{"compound": "bilayer of WSiGeN4 (N-Ge-N-W-N-Si-N from the bottom) on MoSi2N4 in AbBcBbA BcCaCcB stacking", "system": "sites lettered from the bottom, anions in capitals, strained to a common lattice", "method": "r2SCAN+rVV10", "remark": "not checked against measurements", "computed energy gap [eV]": 1.6}